Computed values

Within r2SCAN ΔSCF on r2SCAN+rVV10 geometries, a Mo atom (in Cl2Mo; bonded to 2 Cl, and to 3 Ta of the surface) of reacted MoCl5 (split into Cl2Mo (on Ta) and 3 × Cl (on Ta)) on bare θ-TaN(0001), ending in Ta (coverage 1.12 per nm²) (remark: its lab check passed, but had no case like this; the surface is metastable, as it has a lower form; its calibration, in a metal, may not carry over; other products may be lower; less sure for a transition metal in a compound) is found to have a Mo 3d5/2 BE (vs. EF, one-point calibration to experiment) of 227.26 eV.
A surface Mo atom (bonded to 2 O and 10 Mo, and to Cl of the adsorbate; 1.1 Å below the adsorbate-free surface's top heavy atom) beside intact adsorbed HfCp2Cl2 on O(2×1)/Mo(110) with threefold-hollow adsorption at θ_O = 0.5 (coverage 0.89 per nm²) was studied in r2SCAN ΔSCF on r2SCAN+rVV10 geometries (remark: its lab check passed, but had no case like this), where its Mo 3d5/2 BE (vs. EF, one-point calibration to experiment) equals 228.32 eV, its Mo 3d5/2 binding energy shift relative to the substrate peak equals 0.42 eV, its Mo 3d5/2 XPS shift due to initial-state effects, measured from the substrate's own peak equals 0.51 eV and its final-state relaxation term in BE(Mo 3d5/2) − BE(substrate Mo 3d5/2) equals -0.09 eV.
Within r2SCAN ΔSCF on r2SCAN+rVV10 geometries, a Mo atom (in a molecule with no bond to the surface; bonded to 12 C) of intact adsorbed Mo(C6H6)2 on α-cristobalite SiO2(101) surface with 4.9 single silanol groups per nm² (coverage 0.61 per nm²) (remark: its lab check passed, but had no case like this; its calibration, in a metal, may not carry over; less sure for a transition metal in a compound) is found to have a Mo 3d5/2 binding energy (referenced to the vacuum level of the adsorbate-free surface, calibrated to one measured line) of 232.60 eV.
Within PBEsol ΔSCF on r2SCAN geometries, a Mo atom (bonded to 1 Ti at 2.59 Å, 10 Mo at 2.61 to 3.20 Å and 1 Si at 2.88 Å; bonded to the added Ti; in the electrode's outer plane) at Ti on Si's site (2.5 Å into the amorphous SiO2 from the electrode's outer plane) in a stack of Mo(110)/amorphous SiO2/Mo(110) with an excess of 1.8 O atoms nm⁻² (remark: atoms' shifts narrowly missed their lab check; one small model of the interface; the stack has a lower, rebuilt form; includes a wider rearrangement of the stack) is found to have a Fermi-level-referenced Mo 3d5/2 binding energy (calibrated with one measured line) of 227.79 eV, a ΔEB(Mo 3d) relative to the electrode-interior average without the defect of -0.34 eV, a Mo 3d initial-state shift with respect to the average binding energy in the electrode interior of the defect-free stack of -0.32 eV and a ΔEB(Mo 3d), final-state component, with zero at the mean line inside the electrode of the defect-free stack of -0.02 eV.
A Mo atom (in Cl2MoO2; bonded to 2 O and 2 Cl, and to Ge of the surface) of reacted MoO2Cl2 (inserted into a surface Ge-Ge bond) on Ge(100)-(2×1), with one H on each dimer atom (coverage 0.78 per nm²) was studied in HSE06 ΔSCF on r2SCAN+rVV10 geometries (remark: its lab check passed, but had no case like this; its calibration, in a metal, may not carry over; other products may be lower; less sure, as electrons probably drifted into a level that the hole pulls down; less sure for a transition metal in a compound), where its Mo 3d5/2 binding energy (referenced to the vacuum level of the adsorbate-free surface, calibrated to one measured line) equals 236.13 eV.
A Mo atom (bonded to 6 F, and to O of the surface) of intact adsorbed MoF6 on bare bixbyite In2O3(111) (coverage 0.56 per nm²) was studied in HSE06 ΔSCF on r2SCAN+rVV10 geometries (remark: its lab check passed, but had no case like this; partly dissociated, with a bond stretched by over 18%; its calibration, in a metal, may not carry over; at best metastable, as a reacted form is lower; a bond of the surface opens; less sure, as electrons probably drifted into a level that the hole pulls down; functionals disagree widely; less sure for a transition metal in a compound), where its Mo 3d5/2 binding energy (referenced to the vacuum level of the adsorbate-free surface, calibrated to one measured line) equals 240.22 eV.
Within HSE06 ΔSCF on r2SCAN+rVV10 geometries, a Mo atom (in MoO2; bonded to 2 O, and to 3 O of the surface) of the adsorbed product of the step O-H* + O-MoO2Cl* → (O)2MoO2* + HCl (earlier: MoO2Cl2 binds at O-H and loses Cl as HCl) on hydroxylated m-HfO2(001) slab with 7.6 bridge-bonded OH per nm² of surface (coverage 0.95 per nm²) (remark: its lab check passed, but had no case like this; its calibration, in a metal, may not carry over; the product may have lower forms; less sure, as electrons probably drifted into a level that the hole pulls down; functionals disagree widely; less sure for a transition metal in a compound) is found to have a Mo 3d5/2 binding energy (referenced to the vacuum level of the adsorbate-free surface, calibrated to one measured line) of 238.29 eV.
Within r2SCAN ΔSCF on r2SCAN+rVV10 geometries, a Mo atom (in ClMoO2; bonded to 2 O and Cl, and to Si of the surface) of reacted MoO2Cl2 (split into ClMoO2 (on Si) and Cl (on Si)) on clean silicon (111) surface with its 2×2 adatom–rest-atom reconstruction (coverage 0.65 per nm²) (remark: its lab check passed, but had no case like this; the real surface's full reconstruction is left out; its calibration, in a metal, may not carry over; other products may be lower; less sure, as electrons probably drifted into a level that the hole pulls down; about the mean of a spin-split line; less sure for a transition metal in a compound) is found to have a Mo 3d5/2 binding energy (referenced to the vacuum level of the adsorbate-free surface, calibrated to one measured line) of 233.86 eV.